{"formula": "a shorted capacitor of wurtzite Al0.67Sc0.33N (0001) between Pt(111) electrodes", "case": "8 cation planes thick, ordered alloy with zigzag chains of the rarer cation, fcc Pt strained to fit the film, abrupt single-domain model, with 1/3 N added for each outermost cation at its top interface, polarized toward the top interface", "xc": "spin-polarized r2SCAN+rVV10 on geometries relaxed without spin", "remark": "not checked against measurements; includes any change in the interface's reconstruction", "nitrogen addition energy measured from the stoichiometric interface, with an uncorrected N2 reference at 0 K [eV per N added]": 0.13}
{"formula": "a shorted capacitor of polar (Pca21) Hf0.5Zr0.5O2 (111) between Ru(0001) electrodes", "case": "6 cation planes thick, ordered alloy, hcp Ru strained to fit the film, abrupt single-domain model, polarization counted from cubic fluorite, with 1/2 N added for each outermost cation at its top interface, polarized away from the top interface", "xc": "PBEsol with a finer k-mesh on r2SCAN+rVV10 geometries", "remark": "not checked against measurements; includes any change in the interface's reconstruction", "nitrogen addition energy measured from the stoichiometric interface, with an uncorrected N2 reference at 0 K [eV per N added]": -0.48}
{"formula": "wurtzite Al0.67Sc0.33N(0001) thin-film capacitor with its top and bottom Al(111) electrodes shorted together", "case": "8 cation planes thick, ordered alloy with zigzag chains of the rarer cation, fcc Al strained to fit the film, abrupt single-domain model, with 1 N added for each outermost cation at its top interface, polarized toward the top interface", "xc": "PBEsol on r2SCAN+rVV10 geometries", "remark": "not checked against measurements; an electrode reconstructed; an electrode reconstructed in the reference capacitor; includes any change in the interface's reconstruction", "nitrogen addition energy measured from the stoichiometric interface, with an uncorrected N2 reference at 0 K [eV per N added]": -2.14}